formula & symmetry & case & functional & remark & result & measured \\
\hline
AlGeSe & P-3m1 & - & r2SCAN+D4 & - & enthalpy of formation -0.58 eV per atom & - \\
CaNH & Pnma & - & r2SCAN & - & volumetric mass density 2.68 g/cm3; energy relative to the most stable decomposition products 32 meV/atom; cohesion energy 3.96 eV per atom & - \\
GaAlI4 (gallium aluminum iodide) & I-4 & - & r2SCAN+rVV10 & - & enthalpy of formation -0.56 eV per atom & - \\
CsBeScTe3 (cesium beryllium scandium telluride) & Cmcm & - & r2SCAN & - & atomic volume 33.2 A^3/atom & - \\
NpAl3 intermetallic & Pm-3m & - & r2SCAN & - & atomic volume 19.4 A^3/atom & - \\
Ga3InSb4 on AlGa2InSb4 (ε = +0%) with cation-first stacking & - & - & HSE06 with PBE spin-orbit shift and PBE potential alignment & positive if it keeps its carrier in the second material & valence band edge offset -0.106 eV; CBM offset -0.232 eV & - \\
Zn2GeS4 & I-4 & - & HSE06 & - & calculated bandgap 3.15 eV & - \\
CuSbF6 & R-3 & - & r2SCAN & - & calculated bandgap 0.00 eV & - \\
HgZnSeS(10-10) surface & P3m1 & - & r2SCAN+rVV10 & - & γ_surf 0.40 J m-2 & - \\
Li2ZnSb (lithium zinc antimonide) & Fm-3m & - & r2SCAN & - & volumetric mass density 4.79 g/cm3; cohesion energy 2.17 eV per atom; density of states at the Fermi energy 0.223 per eV per atom & Li2ZnSb (CuHg2Ti type, F-43m): density = 4.93 g/cm³ (Zn/Li disordered on two sites, X-ray diffraction) \\
NaGaP2S6(0001) surface & P312 & - & band alignment in G0W0 (on r2SCAN's bands) & - & G0W0 ionization potential 7.54 eV; EA (G0W0, most stable surface) 4.73 eV & - \\
Co5Ir3P4 & P-42m & - & r2SCAN & - & atomic volume 12.4 A^3/atom & - \\
(Na, F)-codoped ZnO (10^15.6 and 10^16 cm⁻³, respectively) grown at 1300 °C with anion share 0.4 under a hydrogen partial pressure of 10^−2.5 bar and post-annealed at 700 °C & - & - & VASP (PBEsol with hybrid band edges) & hydrogen from H2 or its compound with the anion, whichever gives it the lower chemical potential & acceptor depth 0.579 eV & - \\
Sc2Ni2In intermetallic & P4/mbm & compare: mixture & BEEF-vdW against the same mixture & - & reaction energy for formation from competing phases with the BEEF-vdW functional -19 meV/atom & - \\
InCl3 & R-3c & interstitial H & the study of a defect (r2SCAN+rVV10, against HSE06's band edges, with one trapped carrier's self-interaction removed) & - & defect formation energy at mid-gap under the most favorable growth conditions 0.32 eV & - \\
RuBe2Si (ruthenium beryllium silicide) & F-43m & - & r2SCAN & - & enthalpy of formation -0.11 eV per atom & - \\